First-principles data

When ScInSe2 in R-3m is calculated with r2SCAN+rVV10, the V/N is 25.0 Å³ per atom.